First-principles data

[B3LYP-D4/C-PCM with no outer waters] monoanion [Zr(C2H3O2)2(OH)3]⁻ in water solution, distorted pentagonal bipyramidal, singlet, ligand bound by 4 carboxyl O; ligand, in any protonation state: acetate: highest harmonic vibrational frequency = 3841 cm-1
[ωB97M-V/SMD//B3LYP-D4] sixth transition state in the aqueous oxidation of the Cd-Te bond of Cd(OH)(H2O)2-TeH (a cluster model of CdTe) by H2O2, 3 further explicit waters, etchant at 1 mol/L, multistep oxidation; at this point: 2 H transfers: Wiberg bond order between the central Cd and the leaving Te = 0.25, intrinsic atomic orbital (IAO) charge on the Cd center = 1.50 e, leaving Te atom charge (IAO) = 0.58 e